Computed values

## LaNi2O4 in C2/c
r2SCAN+rVV10 results
maximum local spin moment: 0.489 μ_B

## Pt₈Al₂₁ in I4₁/a, #88, Ga substituting for Pt (GaPt) (10-fold site), 1 in 16
DFT (r2SCAN) results
lattice parameter a: 13.01 angstrom
c-axis length: 10.66 angstrom
mean dopant-site bond length (CN = 10): 2.744 angstrom
relative change in volume per atom: 0.473 %

## Y₃Cu₂Au in P4/mmm, #123
DFT (LDA) results
electronic DOS in a window of about ±0.4 eV centered on the Fermi energy: 0.725 states/eV per atom

## LiScI₄ in C2/m, #12, atomically thin sheet, 2 layers
r2SCAN+D3(BJ) results
cleavage energy: 0.2 J/m2

## LuB2C2 in P4/mbm
rev-vdW-DF2 results
electronic DOS in a window of about ±0.4 eV centered on the Fermi energy: 0.156 states/eV per atom

## Cs₄CrS₄ in I4̄2m, #121
hybrid DFT (HSE06) results
mass density: 3.499 g/cm³
mean distance to the closest neighbouring atom: 2.770 angstrom
lattice parameter a: 7.037 angstrom
c-axis length: 13.64 angstrom
average S nearest-neighbor distance: 2.203 angstrom

## ordered Ga₂.₅Al₁.₅N₃As in P3m1, #156, neutral As vacancy (VAs) (next to 4 Ga), 48-atom cell
DFT-PBEsol results
electronic DOS in a window of about ±0.4 eV centered on the Fermi energy: 0.088 states/eV per atom

## Pd₁₅SiAl₁₆ in Fm3̄m, #225
AM05 results
electronic DOS in a window of about ±0.4 eV centered on the Fermi energy: 0.300 states/eV per atom